DFT results

When the band of the Si-O stretch of OH bonded to Si (mixed with the motion of the slab's own bonds; one mode per cell) at the reacting site before the step O-H* + SiMe3(NMe2) → O-SiMe3* + HNMe2 on α-cristobalite SiO2(101) with OSi(CH3)3 and OH surface densities of 2.4 and 2.4 nm⁻², respectively (simulation cell of 1.6 nm²) is calculated with rev-vdW-DF2 (remark: one of several forms of this termination), the mean bond distance of the stretching bonds is 1.636 angstrom.